Computed values

formula  symmetry  system  method  remark  density of states within about 0.4 eV of the Fermi level [states/eV per atom]
Sc3BIn  R-3m  -  DFT (r2SCAN)  doubtful  0.706
AlB2-type niobium diboride  P6/mmm  V_B[0] center, periodic cell with 24 atoms  DFT (PBEsol)  -  0.273
tetragonal AgAuSb  P4/nmm  -  DFT (PBEsol)  -  0.302
B20 GaPt  -  Si_Ga center, on 1 of 16 sublattice sites  DFT (PBE)  -  0.180